Calculated properties

In1 K1 O2 [No. 166], (10-14) surface; the study of adsorption in HSE06 (starting from r²SCAN's structures); adsorption energy of H2O by HSE06 -0.81 eV
CeTh7O16 [Fm-3m], (111) surface; the study of adsorption in HSE06 (starting from r²SCAN's structures) (remark: on one of two sides that nearly tie); adsorption energy of H2O by HSE06 -0.60 eV